Q: What does RPBE give for a F-on-N substitution in TiN (remark: not checked against measurements)?
A: The isotropic principal value of the elastic dipole (positive if it expands the crystal) is 8.9 eV.

Task: estimate the HSE06 hybrid DFT result for an Au-on-Mg substitution in MgO (most stable geometry for each charge state) (remark: the spin is unsure; the supercell may bias an open shell's anisotropy; not checked against measurements).
Answer: isotropic principal value of the elastic dipole (positive if it expands the crystal) (charge +1, Fermi level at the valence band top) 7.7 eV

Task: estimate the DFT (PBEsol) result for an interstitial Zn atom in Si (in the lowest-lying minimum on its diffusion path) (remark: the same calculation in r2SCAN missed its lab check).
Answer: isotropic principal value of the elastic dipole (positive if it expands the crystal) (charge +2, Fermi level at the valence band top) 6.2 eV

Task: estimate the RPBE result for an In-on-Ni substitution in B2 AlNi in Pm-3m, no. 221 (remark: not checked against measurements).
Answer: isotropic principal value of the elastic dipole (positive if it expands the crystal) 13.7 eV

Q: What does r2SCAN meta-GGA give for Mn on a lattice site in bcc Ta (remark: the same calculation in PBEsol missed its lab check)?
A: The isotropic principal value of the elastic dipole (positive if it expands the crystal) is -9.4 eV.

Q: What does r2SCAN meta-GGA give for an O-on-C substitution in 3C-SiC (most stable geometry for each charge state) (remark: not checked against measurements)?
A: The isotropic principal value of the elastic dipole (positive if it expands the crystal) (charge +1, Fermi level at the valence band top) is -1.2 eV.

Task: estimate the DFT (PBEsol) result for Nb on a lattice site in Ag (remark: this method missed its lab check).
Answer: isotropic principal value of the elastic dipole (positive if it expands the crystal) 1.1 eV

Q: What does RPBE give for P on a lattice site in W (remark: the same calculation in PBEsol missed its lab check)?
A: The isotropic principal value of the elastic dipole (positive if it expands the crystal) is -6.6 eV.

Q: What does HSE06 hybrid DFT give for Hf on Si's site in zinc-blende SiGe in F-43m (an ordered alloy, in its lowest form at each charge) (remark: not checked against measurements)?
A: The isotropic principal value of the elastic dipole (positive if it expands the crystal) (charge 0) is 8.3 eV.

Q: What does DFT (PBEsol) give for Ir on Ru's site in B2 RuAl in Pm-3m (remark: not checked against measurements)?
A: The isotropic principal value of the elastic dipole (positive if it expands the crystal) is 0.2 eV.

Task: estimate the r2SCAN meta-GGA result for a Ge-on-Ta substitution in B1 TaC (remark: not checked against measurements).
Answer: isotropic principal value of the elastic dipole (positive if it expands the crystal) 0.7 eV

Q: What does RPBE give for an Al-on-Si substitution in CaF2-type NiSi2 (remark: not checked against measurements)?
A: The isotropic principal value of the elastic dipole (positive if it expands the crystal) is 0.4 eV.

Q: What does r2SCAN meta-GGA give for Ta on a lattice site in Cu (remark: the same calculation in PBEsol missed its lab check)?
A: The isotropic principal value of the elastic dipole (positive if it expands the crystal) is 8.0 eV.

Q: What does r2SCAN meta-GGA give for a Cu-on-Ga substitution in GaP (most stable geometry for each charge state) (remark: not checked against measurements)?
A: The isotropic principal value of the elastic dipole (positive if it expands the crystal) (charge -2, Fermi level at the valence band top) is -3.1 eV.

Task: estimate the RPBE result for an Al-on-Zr substitution in rocksalt ZrN (remark: not checked against measurements).
Answer: isotropic principal value of the elastic dipole (positive if it expands the crystal) -8.2 eV

Task: estimate the DFT (PBEsol) result for Fe on Mo's site in Mo in Im-3m (remark: this method missed its lab check).
Answer: isotropic principal value of the elastic dipole (positive if it expands the crystal) -6.1 eV

Q: What does r2SCAN meta-GGA give for Ge on As's site in zinc-blende GaAs in F-43m (in its lowest form at each charge)?
A: The isotropic principal value of the elastic dipole (positive if it expands the crystal) (charge -1, Fermi level at the valence band top) is 0.6 eV.

Task: estimate the r2SCAN meta-GGA result for Nb on a lattice site in Al (remark: the same calculation in PBEsol missed its lab check).
Answer: isotropic principal value of the elastic dipole (positive if it expands the crystal) 1.3 eV

Task: estimate the DD-r²SCAN result for Hf on Ge's site in diamond-cubic Ge in Fd-3m (in its lowest form at each charge).
Answer: isotropic principal value of the elastic dipole (positive if it expands the crystal) (charge 0) 6.9 eV

Task: estimate the r2SCAN meta-GGA result for a Pt-on-Ti substitution in rocksalt TiC (remark: not checked against measurements).
Answer: isotropic principal value of the elastic dipole (positive if it expands the crystal) 1.6 eV